crystal; system; theory; remark; result
clean Ru(0001) surface; "reaction Ru(dmbd)(CO)3 → C9H9O3Ru* + H* (by C-H scission; Ru(dmbd)(CO)3 = tricarbonyl(2,3-dimethylbutadiene)ruthenium) at a full inhibitor layer of 3-hexyne (bound by hexyne → C6H9* + ½ H2; 3.2 per nm²), cell footprint 1.57 nm²"; rev-vdW-DF2//r2SCAN+rVV10; "not checked against measurements; a product has no bond to the surface, and might desorb; the inhibitors move aside, over an unknown barrier"; adsorbed-product state energy with respect to the isolated reactants 1.16 eV
amorphous SiO2 with 4.1 OH per nm²; "band of the C-H stretch of CH2 bonded to C and N (the higher in wavenumber of 2 such; one mode per cell) at the reacting site after the step O-H* + O-Hf(NEtMe)3* → (O)2Hf(NEtMe)2* + HNEtMe (earlier: Hf(NEtMe)4 binds at O-H and loses NEtMe as HNEtMe), 1.5 nm² cell"; rev-vdW-DF2; "such values missed their lab check in r2SCAN+rVV10; one small patch, and a learned potential made the glass; the product may have lower forms"; harmonic frequency 2965 cm⁻¹
dysprosium-doped HfO2 in the polar Pca2_1 phase, Dy on 18.8% of cation sites with compensating V_O on 4.69% of O sites; fully relaxed, single Hf26Dy6O61 SQS; HSE06; "not checked against measurements; the polar phase is strongly distorted"; "polycrystalline bulk modulus in the Hill approximation 203 GPa; G_VRH 90 GPa"
gas-phase Pd(OAc)2 fragmentation yielding Pd(OAc) and OAc; -; ωB97M-V//ωB97X-D3(BJ); not checked against measurements; bond strength (BDE, 0 K) 3.39 eV
regular O atom (as a self-trapping site) near the interface of amorphous HfO2 on amorphous In3GaZn2O8; 6.2 Å from interface 2 in a-HfO2, coordinated by 2 Hf; HSE06; "one site in one model; a metastable level; the glass itself may hold the carrier; this method missed its lab check"; "+1/0 CTL referenced to the VBM of amorphous In3GaZn2O8 0.80 eV; thermodynamic transition level (+1/0), energy below the conduction band minimum of amorphous In3GaZn2O8 1.47 eV; +1/0 CTL referenced to the VBM of amorphous HfO2 0.70 eV; thermodynamic transition level (+1/0), energy below the conduction band minimum of amorphous HfO2 4.85 eV"
amorphous InGaZnO4 (cooled at 270 K/ps); "O atom (of a hydroxyl; neighbours Zn at 2.09 Å (which has 4 O), In at 2.18 Å (5 O), In at 2.23 Å (5 O); H at 1.027 Å; 1.03 Å from the defect) at interstitial H (charge +1; as a hydroxyl; nearest metals In at 2.4 Å, In at 2.6 Å, Zn at 2.8 Å, Zn at 2.8 Å and Ga at 2.8 Å)"; LAK with a full core hole on r2SCAN geometries; "such values missed their lab check; a learned potential made the glass"; "shift in the O K-edge absorption threshold with respect to the same atom without the defect 1.92 eV; shift in the center of gravity of the O K-edge absorption relative to the same atom without the defect 0.95 eV"
β-Si3N4; P(Si)-H(i), charge +1, spin 1/2, about C1 symmetry, nucleus: N with 3 Si at 1.73 to 1.75 Å, 2.41 Å from the atom with the most spin; r2SCAN on HSE06 geometries; "this charge is never the stable one; in a test radical the isotropic part was over 25% off the all-electron value"; "a_iso(¹⁴N) 7.06 MHz; axial part b of the ¹⁴N hyperfine interaction (A∥ = a_iso + 2b) 3.22 MHz"
cubic perovskite SrNbO3; DFT-r2SCAN optimised crystal structure; r2SCAN+SOC + Boltzmann transport with a constant mean free path; the same calculation in r2SCAN missed its lab check; "apparent Hall density at T = 295 K based on the magnitude of the average RH 2.02 ×10²² cm⁻³; Hall mobility per nm of mean free path at 295 K 2.08 cm2/V·s"
initially bare Si0.5Ge0.5(100), with buckled dimers (p(2×2)), after adsorbing 0.8 HF per nm²; simulation cell with a 1.23 nm² cross-section parallel to the surface; r2SCAN+rVV10; one random arrangement of the alloy; "mean Bader charge before modification of surface Si bonded to 1 F of the added atoms -0.15 e; mean atoms-in-molecules (AIM) Bader charge after the modification for surface Si having 1 added F in its coordination shell 0.87 e; mean bond length before surface modification of the Si–Ge and Si–Si backbonds that stay unbroken (surface Si that binds 1 of the added F atoms) 2.370 angstrom; modified-surface average length of uncleaved back bonds to germanium and silicon, for surface silicon bound to 1 of the introduced fluorine atoms 2.396 angstrom"
amorphous In-Ga-Zn-O (In:Ga:Zn = 4:2:3); "Zn atom (bonded to 4 O; 2.61 Å from the defect) at interstitial H (charge -1; as a hydroxyl; nearest metals Ga at 2.4 Å, Zn at 2.6 Å, Zn at 2.8 Å, In at 2.9 Å and Ga at 3.0 Å)"; LAK on r2SCAN geometries; "such values missed their lab check; a learned potential made the glass; metals trap two of the electrons, and in HSE06 such forms are almost never as stable as charge +1"; ⁶⁷Zn C_Q 18.6 MHz
a free-standing (100) film of 6 cation layers cut from anatase (I41/amd) TiO2; bare; r2SCAN on r2SCAN+rVV10 geometries; "not checked against measurements; these methods wrongly put other TiO2 phases below rutile"; "energy relative to bulk rutile (P42/mnm) 242.8 meV per cation; energy of the parent bulk crystal relative to bulk rutile (P42/mnm) -42.5 meV per cation"
amorphous In-Ga-Zn oxide (In:Ga:Zn = 3:1:2); "In atom (neighbours O at 2.05, 2.08, 2.20 and 2.29 Å; nearest metal In at 3.23 Å; 1.92 Å from the defect) with the most spin in its sphere at an O vacancy (charge +1; the missing O was bonded to 2 In and 1 Ga; nearest metals In at 1.9 Å, In at 2.1 Å, Ga at 2.3 Å, In at 3.3 Å and In at 3.7 Å)"; r2SCAN; "a learned potential made the glass; it may ionize in a larger cell; this form is never the stable one in HSE06"; "atomic s spin population ρs in the PAW sphere 0.053 electrons; p component of the local spin magnetization in the PAW sphere 0.053 electrons; d contribution to the atomic spin moment inside the PAW sphere 0.014 electrons"